- Ru [#194], (0001) cleavage through a layer of substitutional Nb on Ru sites, 3.95 Nb per nm² or 1 per 4 primitive cells of the plane, neutral cell, cut between atomic planes 2.13 Å apart: PBEsol on rescaled r²SCAN geometries (remark: the same calculation in r2SCAN missed its lab check) change in the relaxed work of separation per Nb atom (its segregation energy from the crystal to the new surface, negative if it embrittles) -0.26 eV, relative change in the relaxed work of separation (from the pure crystal's) -2.7 %